{"compound": "dilithium tungstate-IV", "system": "(001) face, 12.5 Å film", "method": "DFT (PBEsol)", "calculated Eg^dir [eV]": 3.924}
{"compound": "Sr3Co2O4Cl2", "space_group": "I4/mmm, No. 139", "system": "(101) face, 7.6 Å film", "method": "r2SCAN meta-GGA", "D(E) averaged from about 0.2 eV below to about 0.2 eV above EF [states/eV per atom]": 0.069, "largest on-site spin moment [μB]": 2.395}
{"compound": "Sc4In4Te7Se", "space_group": "R3m", "method": "r2SCAN meta-GGA", "average volume per atom [Å³/atom]": 30.6}
{"compound": "FeCo5Ni2", "space_group": "I4/mmm, No. 139", "method": "r2SCAN+rVV10", "remark": "doubtful: it includes the strain energy of another functional's geometry", "E_form [eV per atom]": -0.01}
{"compound": "Y2PdAg", "space_group": "P4/mmm", "system": "neutral Pd-on-Y antisite, 32-atom cell, from the pure elements", "method": "r2SCAN+SOC", "remark": "doubtful: it includes the strain energy of another functional's geometry", "defect formation energy [eV]": 0.30}
{"compound": "Sn2OF5", "space_group": "C2/m, No. 12", "system": "substitutional Ge impurity at the Sn site (Ge_Sn) (site 1 of 3), 25% Ge", "method": "HSE06 hybrid DFT", "a-axis lattice constant [Å]": 9.070, "b-axis length [Å]": 6.390, "lattice constant c [Å]": 8.600, "average distance from the dopant site to its 6 nearest neighbors [Å]": 1.849, "change in average atomic volume [%]": -5.190}
{"compound": "Fr2PdH6", "space_group": "Fm-3m, No. 225", "system": "(110) face, 12.8 Å film", "method": "MS1", "CBM depth below vacuum [eV]": 1.29}
{"compound": "Y2PdGe", "space_group": "Amm2", "system": "(010) surface, 5.8 Å film", "method": "HSE06 hybrid DFT", "D(E) averaged from about 0.2 eV below to about 0.2 eV above EF [states/eV per atom]": 0.730}
{"compound": "Ca2RuSi2", "space_group": "C2/m, No. 12", "method": "DFT (PBEsol)", "average volume per atom [Å³/atom]": 20.1}
{"compound": "Ga4NPAs2", "space_group": "I-42m, No. 121", "system": "(100) face, 8.0 Å film", "method": "HISS", "remark": "doubtful: the run may have ended in a false, metastable or unconverged electronic or spin state", "calculated VBM–CBM gap [eV]": 0.00}
{"compound": "chalcopyrite CuInS2", "space_group": "I-42d", "system": "Be substituting for Cu, 1 in 8", "method": "SG4", "energy of substitution [eV]": -0.09}
{"compound": "Ag4TeO4S", "space_group": "P213", "system": "Sn substituting for S, 1 in 4", "method": "HSE06 hybrid DFT", "remark": "doubtful: it includes the strain energy of another functional's geometry", "energy of substitution [eV]": 5.53}